First-principles data

When Ti substituting for Nb in NbV2MoO6 [R3] (1 in 4) is calculated with GGA-PBE (remark: doubtful), the total spin moment ms of the cell is 11 μ_B and the largest local spin magnetic moment μ_spin is 1.925 μ_B.

When a neutral copper antisite on the nickel site in NiCuSb2 [P-3m1] (36 atoms per supercell, pure elements as reference) is calculated with PET-OMat-S (machine-learned potential), the energy of formation is 0.83 eV.

We ran GGA-PBE on Cu3Sn (100) [Pmmn] (d_slab = 6.5 Å) and found that its D(E) averaged from about 0.2 eV below to about 0.2 eV above EF is 0.448 states/eV per atom.

We ran r²SCAN on a (001) film of NiFe (about 9 Å thick ({10-10} on the underlying hexagonal axes), with Ru for the outermost Fe) and found that its electron work function is 4.60 eV.

We ran GGA-PBEsol on AlB2N3 (100) [I-4m2] (d_slab = 6.8 Å) and found that its VBM depth below vacuum is 5.39 eV.

When the (100) surface of PtPdSi2 [Pmn21] (5.3 Å film) is calculated with PET-OMat-S (machine-learned potential), the surface energy γ is 1.29 J m⁻².

We ran rev-vdW-DF2 on a 2D sheet of FeCl2 [R-3m] (4L) and found that its energy of cleavage is 0.24 J m⁻².

We ran PBE0@PBE on ordered GaSe0.5S0.5 [Pmn2_1] and found that its calculated minimum direct band gap is 3.126 eV.

When SiC (hexagonal, P63mc) is measured, the mean surface energy is 3 J/m². We ran non-SCC DFTB (tight binding) on SiC (11-20) [P3m1] (d_slab = 6.2 Å) and found that its surface energy γ is 2.47 J m⁻².

We ran revPBE on the (001) surface of monoclinic LaTaO4 [P21/c] (7.6 Å film) and found that its E_vac − E_CBM is 1.43 eV.

We ran SCAN on cerium substituting for lutetium in elpasolite Cs2LiLuCl6 (1 in every 4 substituted) and found that its total spin moment ms of the cell is 1 μ_B and its largest local spin magnetic moment μ_spin is 0.949 μ_B.

We ran GGA-PBEsol on a neutral Sb-on-P antisite in In4PSb3 [P-4m2] (32-atom cell) and found that its calculated energy gap between occupied and unoccupied states is 0.000 eV.

When O substituting for C in Mo3CrCN3 [P3m1] (1 in 4) is calculated with r²SCAN, the substitutional energy is -1.67 eV.

We ran HSE on a 2D sheet of WSeTe [P6_3mc] (3L) (remark: doubtful) and found that its VBM depth below vacuum is 5.67 eV.

We ran PET-MAD-S 1.6 (machine-learned potential) on tetragonal KHF2 (100) (d_slab = 5.6 Å) and found that its surface energy γ is 0.28 J m⁻².

When a (001) slab of sellaite (MgF2) (d_slab = 10.7 Å) is calculated with PET-MAD-S 1.6 (machine-learned potential), the surface energy γ is 1.19 J m⁻².